DFT results

With HSE06 on r²SCAN geometries, we obtain for an In atom (bonded to 6 O; 3.34 Å from the defect) at an O vacancy (charge +2; the missing O was bonded to 2 In and 2 Zn; nearest metals In at 2.0 Å, Zn at 2.5 Å, In at 2.6 Å, Zn at 3.1 Å and Zn at 3.3 Å) in underdense amorphous InGaZnO<sub>4</sub> of density 5.53 g/cm³ (remark: such values missed their lab check, which had only other elements; a learned potential made the glass; includes a lasting rearrangement of the glass) a ¹¹⁵In quadrupolar coupling constant C_Q of -283 MHz.